crystal; symmetry; method; calculated band gap [eV]
La2Sc4P2S; Cm; HSE12s; 0.00
Sn2PtS6; #164; rev-vdW-DF2; 0.61